HISS predicts that an interstitial C defect in the near-interface region of a SiO2/4H-SiC(1-100) stack (in a-SiO2 0.6 Å from interface 2, nearest neighbours 1 C + 1 O when q = +2, 1 C + 2 Si when q = -2) (remark: one site in one model; one charge is only metastable; not converged with the cell's size; the same calculation in HSE06 missed its lab check) has an ε(-1/-2) − E_VBM, 4H-SiC of 3.98 eV.